Calculated properties

Task: estimate the TPSS result for Ba2SrCaS4 [Cmmm] (remark: doubtful: it includes the strain energy of another functional's geometry).
Answer: energy of mixing from Sr3CaS4 and Ba3CaS4 in the Cmmm structure 36.70 meV/atom